DFT results

When F at the Σ17 (530)[001] symmetric tilt grain boundary in bcc Mo (substituting for Mo 0.6 Å from the boundary plane, one solute atom per 0.87 nm²) is calculated with r2SCAN (remark: this method missed its lab check), the segregation energy relative to a substitutional site in bulk Mo (negative = favorable segregation) is -2.35 eV.